Computed values

gaseous NbBr5⁻, doublet, anion of: niobium pentabromide
functional: ωB97X-D3(BJ)
length of the shortest bond between central Nb and ligand Br: 2.456 angstrom
longest centre–ligand distance r_max(Nb–Br): 2.539 angstrom
min ∠Br-Nb-Br: 90 °
∠(Br–Nb–Br)_max: 179 °